1. MnFeNi (P3m1), [0001]–[1-100] shear strain: +5.4%: GGA-PBEsol mean NN distance 2.348 Å, d_min(Fe–first shell) 2.314 Å, first-shell Fe bond distance (max.) 2.537 Å
2. antiperovskite Sc3BPb, [110]–[001] shear strain: +3%: r²SCAN mean NN distance 2.522 Å, d_min(B–first shell) 2.336 Å, first-shell B bond distance (max.) 2.336 Å
3. CsCl-type ruthenium aluminide, uniaxial ε_[001] = +1.6%, ε⊥ = 0: GGA-PBEsol mean NN distance 2.591 Å, d_min(Al–first shell) 2.591 Å, first-shell Al bond distance (max.) 2.591 Å
4. AuIn2Sn2Sb (R3m), ε_biax = +2.4% in the (0001) plane, all other strains zero: r²SCAN mean NN distance 2.896 Å, d_min(Sn–first shell) 2.811 Å, first-shell Sn bond distance (max.) 3.569 Å
5. scandium tantalate (Cmc2_1), ε_biax = +1.6% in the (100) plane, all other strains zero: GGA-PBE mean NN distance 1.975 Å, d_min(O–first shell) 1.851 Å, first-shell O bond distance (max.) 2.271 Å
6. ordered Sn0.8Ge0.2SSe (P3m1), ε_biax = -4.5% in the (0001) plane, all other strains zero: PBE+D3(BJ) mean NN distance 2.566 Å, d_min(S–first shell) 2.453 Å, first-shell S bond distance (max.) 2.550 Å
7. ordered GaSe0.5S0.5, ultrathin sheet, under an in-plane biaxial strain of +4%: GGA-PBE mean NN distance 2.471 Å, vertical height h between the lowest and highest atoms 4.612 Å, d_min(Se–first shell) 2.518 Å, first-shell Se bond distance (max.) 2.518 Å
8. V3TaNb2C6 (P-6), [11-20]–[1-100] shear strain: +3.6%: GGA-PBEsol mean NN distance 2.036 Å, d_min(Ta–first shell) 2.221 Å, first-shell Ta bond distance (max.) 2.228 Å
9. Sc5InN6 (P2/m), ε_biax = +2.4% in the (001) plane, all other strains zero: GGA-PBEsol mean NN distance 2.257 Å, d_min(N–first shell) 2.220 Å, first-shell N bond distance (max.) 2.362 Å
10. vanadium disilicide (I4/mmm), keeping the MoSi2 lattice: GGA-PBEsol mean NN distance 2.577 Å, mean distance between the vanadium site and the 10 closest atoms 2.601 Å
11. InGaTe2 (I4/mcm), +3.6% biaxial strain in the (001) plane, other dimensions held: GGA-PBEsol mean NN distance 2.834 Å, d_min(Te–first shell) 2.665 Å, first-shell Te bond distance (max.) 2.665 Å
12. ordered CdS0.5Se0.5 (P3m1), ε_biax = -3.6% in the (0001) plane, all other strains zero: GGA-PBE mean NN distance 2.540 Å, d_min(Cd–first shell) 2.514 Å, first-shell Cd bond distance (max.) 2.626 Å